Calculations on maslovite (PtBiTe) (+1% biaxial strain parallel to (001)) with DFT (PBE) yield a V/N of 26.1 Å³ per atom.

Calculations on GaAlN₂ [P3m1] (+0.5% biaxial strain parallel to (0001)) with DFT (r2SCAN) yield a V/N of 11.2 Å³ per atom.

Calculations on Heusler TiCo₂Sn [Fm-3m] (under uniaxial strain of -1% in the [110] direction) with DFT (PBEsol) (remark: doubtful) yield an electronic density of states near the Fermi level (within about 0.2 eV) of 0.424 states/eV per atom and a spin polarisation near the Fermi level of 33.46 %.

Calculations on KCuH₃ [I4/mcm] (under uniaxial strain of +2.4% in the [110] direction) with PBE+D3(BJ) (remark: doubtful: the cells may differ in a second way, such as a distortion that only some of them made, so their differences needn't come from the stated change; without LO-TO splitting) yield a highest phonon wavenumber at q = 0 (without LO–TO splitting) of 1575 cm^-1.

Calculations on MgZnO2 [P4/mmm] (-2.4% uniaxial strain along [110]) with vdW-DF-cx yield a V/N of 9.7 Å³ per atom.

With SevenNet-l3i5 (machine-learned potential), we obtain for TaNbN2 [P321] an arithmetic mean of the Voigt and Reuss shear moduli of 121.0 GPa, a Hill Young's modulus EH of 315.8 GPa, a C11 of 387.1 GPa, a C12 of 230.4 GPa, a C13 of 161.4 GPa and a C33 of 557.2 GPa.

With DFT (PBE), we obtain for a 2D sheet of BiSbSeTe₂ (remark: doubtful) an ionization potential of 5.28 eV.

With rigid-ion Morse (force field), we obtain for Sr3SnTiO7 [I4mm] a lowest zone-center optical phonon frequency (negative if imaginary) of 78.73 cm^-1.

Calculations on magnesium phosphide [Pn-3m] (+1.5% biaxial strain parallel to (111)) with DFT (PBE) yield a lowest zone-center optical phonon frequency (negative if imaginary) of -61.63 cm^-1.

With DFT (PBEsol), we obtain for a 2D sheet of NbSSe (remark: without LO-TO splitting) a highest phonon wavenumber at q = 0 (without LO–TO splitting) of 372 cm^-1.

Calculations on fcc beryllium with DFT (PBE) (remark: doubtful: it includes the strain energy of another functional's geometry) yield an E − E_hcp of 83.51 meV/atom.

Calculations on InBNAs [P-6m2] with r2SCAN+D3(BJ) yield a V/N of 18.5 Å³ per atom.

Calculations on HZO [Cmmm] with PBE0@PBE yield a calculated bandgap of 6.40 eV.

Calculations on Ge₃Si₃N₈ [Pm] (+1.5% biaxial strain parallel to (001)) with DFT (PBEsol) yield a calculated bandgap of 3.01 eV.

Calculations on InGa₃Al₄N₈ [Pm] with DFT (PBEsol) yield a calculated bandgap of 2.16 eV.

Calculations on In₃AlO₆ [R3] (+1% biaxial strain parallel to (10-10)) with DFT (LDA) yield a strain energy of 1.816 meV/atom and an avg. in-plane stress (+ = tension) of 2.889 GPa.

With DFT (PBE), we obtain for YScGa₄N₆ [Cm] (+2.4% biaxial strain parallel to (001)) a hole effective mass (harmonic mean over directions) of 1.539 m₀, a strain energy of 11.60 meV/atom and an avg. in-plane stress (+ = tension) of 6.048 GPa.

Calculations on Fe2CoPt2Ru3 [Pmm2] (on the lattice of Fe2CoPt2Ni3) with DFT (PBE) yield an electronic density of states near the Fermi level (within about 0.2 eV) of 1.188 states/eV per atom, a spin polarisation near the Fermi level of 3.43 % and a highest spin moment of any atom of 2.486 μ_B.

Calculations on NbNiGe2Si2 [C2] with PET-OMat-S (machine-learned potential) yield a formation energy from the elements of -0.03 eV/atom.

With DFT (LDA), we obtain for Y₂BiO₂ [I4/mmm] (under biaxial strain of +1.5% in the (001) plane, other dimensions fixed) (remark: without LO-TO splitting) a highest phonon wavenumber at q = 0 (without LO–TO splitting) of 537 cm^-1.

With DFT (PBE), we obtain for Cd₈S₂Se₃Te₃ [Pmm2] a V/N of 26.9 Å³ per atom.

Calculations on ScCu₂InO₄ [P2/m] (-0.5% biaxial strain parallel to (001)) with revPBE (remark: doubtful) yield a hole effective mass (harmonic mean over directions) of 4.463 m₀.

Calculations on InGa₂SbN₄ [P-42m] with DFT (LDA) yield a V/N of 13.9 Å³ per atom.

With PW91, we obtain for a 2D sheet of NiPtO₄ (+1% in-plane biaxial strain) a calculated bandgap of 0.60 eV.

Calculations on YGaAl₄N₆ [Cm] (+1% biaxial strain parallel to (001)) with DFT (PBE) yield a V/N of 12.1 Å³ per atom.

Calculations on cubic SrSnO3 [Pm-3m] with DFT (PBEsol) yield an arithmetic mean of the Voigt and Reuss shear moduli of 89.52 GPa, a Hill Young's modulus EH of 220.0 GPa, a C11 of 270.9 GPa, a C12 of 67.52 GPa and a C44 of 82.23 GPa.

Calculations on ScGe2SbTe5 [P3m1] (-1% uniaxial strain along [1-100]) with rev-vdW-DF2 yield a unit-cell edge length a of 4.185 Å, a c of 17.12 Å, a density of 6.037 g/cm3, an average distance from each atom to its closest neighbor of 2.919 Å, a shortest Sc nearest-neighbour distance of 2.880 Å and a d_max from Sc to its first coordination shell of 3.016 Å.

With DFT (PBEsol), we obtain for Mg₂ZnO₃ [P-3m1] (-1% biaxial strain parallel to (11-20)) (remark: without LO-TO splitting) a highest phonon wavenumber at q = 0 (without LO–TO splitting) of 624 cm^-1.

Calculations on In2SeS [Pmn21] with DFT (PBE) (remark: without LO-TO splitting) yield a highest phonon wavenumber at q = 0 (without LO–TO splitting) of 291 cm^-1.

With DFT (PBE), we obtain for BaNi₄PbSi₂ [P-6m2] (lattice parameters set to CaNi₄PbSi₂ values) an electronic density of states near the Fermi level (within about 0.2 eV) of 0.613 states/eV per atom.

With DFT (r2SCAN), we obtain for CdZn₂Al₂O₆ [R3m] a hole effective mass (harmonic mean over directions) of 1.456 m₀.

Calculations on ZrTe2 [P63/mmc] with PBE+D3(BJ) yield a V/N of 29.5 Å³ per atom.